First-principles data

Formula	Symmetry	System	Theory	Remark	Calculated electronic band gap [eV]	observed
HfSiO4	I41/amd	(110) surface, 4.7 Å film	HSE06@PBE	-	5.66	bulk HfSiO4 (amorphous): band gap 6.0 eV
YLaSi2O7	C2, #5	-	PBEsol	-	4.75	-
KSr2AsI2	P-6m2	(11-20) surface, 4.5 Å film	PBEsol	-	1.22	-
Fe2Ni	Cmme	(110) surface, 4.6 Å film	PBEsol	-	0.00	-
(111)-oriented calcium difluoride surface	Fm-3m, #225	film thickness 18.8 Å	HSE06@PBE	-	8.80	bulk CaF2 (Fm-3m): band gap 12.0 eV (approximate value)
ordered In0.5Ga1.5O3	R3, #146	-	PBEsol	-	2.13	In0.5Ga1.5O3 (alloy): band gap 4.55 eV (PLD film)
Pb3ZrTiSnO9	Pm, #6	-	LDA	-	2.55	-
hcp Zn	P63/mmc	-	PBE+D4	-	0.00	band gap 0 eV (a metal, no gap)
(11-20)-oriented SnPbSTe surface	R3m, #160	film thickness 11.0 Å	HSEsol	-	0.85	-
(001)-oriented β-tin difluoride surface	P2_12_12_1, #19	film thickness 8.2 Å	HSE06@PBE	doubtful: the cells may differ in a second way, such as a distortion that only some of them made, so their differences needn't come from the stated change	4.55	-
(11-20)-oriented Cd3S2Se surface	P3m1, #156	film thickness 8.5 Å	HSE06	-	2.49	-
(100)-oriented C49 titanium disilicide surface	Cmcm, #63	film thickness 5.3 Å	PBEsol	-	0.00	bulk TiSi2 (C49, Cmcm): band gap 0 eV (metallic, no gap)